- CdSn3Te4 (Pm-3m): MACE-MPA-0 (machine-learned potential) heat of formation -0.31 eV atom⁻¹